According to r2SCAN, the (110) surface of BaSrIn (F-43m) (8.6 Å film) has a mean nearest-neighbor separation of 3.479 angstrom, a geometric slab thickness excluding atomic radii of 5.864 angstrom and a minimum interatomic distance of 3.423 angstrom. According to r2SCAN, the (110) surface of VMo (P4/nmm) (10.8 Å film) has a mean nearest-neighbor separation of 2.573 angstrom, a geometric slab thickness excluding atomic radii of 8.634 angstrom and a minimum interatomic distance of 2.527 angstrom. According to r2SCAN, the (100) surface of Sr2Ti2As2OF2 (I4/mmm) (4.0 Å film) has a mean nearest-neighbor separation of 2.309 angstrom, a geometric slab thickness excluding atomic radii of 4.386 angstrom and a minimum interatomic distance of 2.039 angstrom. At the r2SCAN level, the (001) surface of TiIn (Pmma) (10.2 Å film) shows a mean nearest-neighbor separation of 2.942 angstrom, a geometric slab thickness excluding atomic radii of 8.645 angstrom and a minimum interatomic distance of 2.910 angstrom. According to r2SCAN, the (10-10) surface of MgScPt (P-62m) (18.4 Å film) has a mean nearest-neighbor separation of 2.702 angstrom, a geometric slab thickness excluding atomic radii of 16.77 angstrom and a minimum interatomic distance of 2.592 angstrom. According to HSE06, the (100) surface of Cd5OS4 (I-4m2) (6.1 Å film) has a mean nearest-neighbor separation of 2.387 angstrom and a minimum interatomic distance of 2.161 angstrom. At the HSE06 level, the (110) surface of CsNaMgO2 (C2/c) (10.0 Å film) shows a mean nearest-neighbor separation of 2.215 angstrom, a geometric slab thickness excluding atomic radii of 9.975 angstrom and a minimum interatomic distance of 1.986 angstrom. At the r2SCAN level, the (11-20) surface of SrCa3Cu4 (P3m1) (10.4 Å film) shows a mean nearest-neighbor separation of 2.692 angstrom, a geometric slab thickness excluding atomic radii of 8.639 angstrom and a minimum interatomic distance of 2.360 angstrom. According to PBEsol, the (001) surface of Au2Ga5 (C2/c) (4.9 Å film) has a mean nearest-neighbor separation of 2.602 angstrom, a geometric slab thickness excluding atomic radii of 3.088 angstrom and a minimum interatomic distance of 2.575 angstrom. At the r2SCAN level, the (010) surface of W2Mo (Cmcm) (13.3 Å film) shows a mean nearest-neighbor separation of 2.695 angstrom, a geometric slab thickness excluding atomic radii of 11.08 angstrom and a minimum interatomic distance of 2.660 angstrom. At the r2SCAN level, the (001) surface of Sc4TiO4Se4 (C2/m) (16.2 Å film) shows a mean nearest-neighbor separation of 2.229 angstrom, a geometric slab thickness excluding atomic radii of 15.14 angstrom and a minimum interatomic distance of 1.917 angstrom. At the PBEsol level, a (100) film of HfWSi (about 10 Å thick, with Zr for the outermost Hf) shows a mean nearest-neighbor separation of 2.553 angstrom, a separation of the outermost nuclei along the surface normal of 9.375 angstrom and a nearest-neighbour distance from a substitution site to the rest of the slab of 2.645 angstrom.